Calculated properties

Calculations on interstitial C in YTaPt6 (space group P4/mmm) with DFT (r2SCAN) yield a C binding energy (one added atom) of -3.10 eV, a V(host + one C atom) − V(host) of 9.7 Å3 and a M$_{tot}$(host cell + one C atom) − M$_{tot}$(host cell) of 0.00 μ_B.